DFT results

* LaBr2, Se substitutional on Br (Se_Br) in a sheet, 1 of 24 replaced: PBEsol ΔE_sub 0.2 eV